CsUO3Br [P21/m], +3% [010] uniaxial strain, lateral dimensions fixed by hybrid DFT (HSE06) => computed band gap E_g 3.52 eV
barium manganese nickel phosphide BaMnNiP2 [I-4m2], +3% [001]/[100] shear strain by hybrid DFT (HSE06) => computed band gap E_g 0.00 eV
Ru-Co-Au compound Ru6CoAu [Pm-3] by DFT (r2SCAN) => reflectivity at 589 nm 68.16 %, refractive index at 589 nm 2.736, refractive index at 193 nm 0.899, optical extinction coefficient at a wavelength of 193 nm 2.165
Zn3P2O8 [P-1] by N12 => computed minimum vertical band gap 3.919 eV
Ta-Nb-Ir-Al compound Ta2NbIr3Al3 [Amm2] by DFT-LDA (remark: doubtful: it includes the strain energy of another functional's geometry) => enthalpy of formation -0.67 eV atom⁻¹
ordered Ba0.5Ca0.5Zn [R3m] by PET-MAD-S 1.6 (machine-learned potential) => enthalpy of formation -0.19 eV atom⁻¹
Ti-Fe-Al compound Ti2Fe3Al [P4/mmm] by DFT (r2SCAN) => electronic density of states near the Fermi level (within about 0.2 eV) 0.836 states/eV per atom
Zr2GeC [P63/mmc], at the lattice parameters of Zr2PbC by hybrid DFT (HSE06) => computed band gap E_g 0.00 eV